Computed values

Experiment gives KPt2S3 (phase not stated) a density of 6.44 g/cm³ (288 K). When KPt₂S₃ (R-3m) is calculated with r2SCAN meta-GGA, the shear modulus is 17.4 GPa, the Young's modulus is 45.2 GPa, the Poisson ratio is 0.30, the density is 6.27 g/cm³, the hydrostatic bulk modulus is 31.7 GPa and the universal anisotropy index is 3.2. When Bi2TeSe2 (skippenite, R-3m) is measured, the density is 7.94 g/cm³ (calculated from X-ray cell). We ran r²SCAN+rVV10 on Bi₂TeSe₂ (Immm) and found that its shear modulus is 16.7 GPa, its Young's modulus is 41.9 GPa, its Poisson ratio is 0.26, its density is 7.00 g/cm³, its hydrostatic bulk modulus is 22.4 GPa and its universal anisotropy index is 4.2. We ran r2SCAN meta-GGA on Sc₁₁Nb₃O₂₄ (P1) and found that its shear modulus is 77.5 GPa, its Young's modulus is 204 GPa, its Poisson ratio is 0.31, its density is 4.47 g/cm³, its hydrostatic bulk modulus is 182 GPa and its universal anisotropy index is 0.87. When Hf₂Ni₃CuAl₂ (P3m1) is calculated with r2SCAN meta-GGA, the shear modulus is 86.8 GPa, the Young's modulus is 221 GPa, the Poisson ratio is 0.27, the density is 9.38 g/cm³, the hydrostatic bulk modulus is 163 GPa and the universal anisotropy index is 0.04. When Mn2IrGa (P4/mmm) is calculated with r2SCAN meta-GGA, the shear modulus is 72.5 GPa, the Young's modulus is 188 GPa, the Poisson ratio is 0.30, the density is 11 g/cm³, the hydrostatic bulk modulus is 156 GPa and the universal anisotropy index is 0.99. When Hf₃C₂Sb (P6₃/mmc) is calculated with r2SCAN meta-GGA, the shear modulus is 93.1 GPa, the Young's modulus is 237 GPa, the Poisson ratio is 0.27, the density is 12 g/cm³, the hydrostatic bulk modulus is 174 GPa and the universal anisotropy index is 0.24. We ran r²SCAN+rVV10 on PdIrSe₆ (P-1) and found that its shear modulus is 30.3 GPa, its Young's modulus is 73.5 GPa, its Poisson ratio is 0.21, its density is 6.94 g/cm³, its hydrostatic bulk modulus is 30.0 GPa and its universal anisotropy index is 5.2. We ran r²SCAN+rVV10 on C10H16O4 (P-1) and found that its shear modulus is 7.8 GPa, its Young's modulus is 20.1 GPa, its Poisson ratio is 0.29, its density is 1.50 g/cm³, its hydrostatic bulk modulus is 14.6 GPa and its universal anisotropy index is 0.82.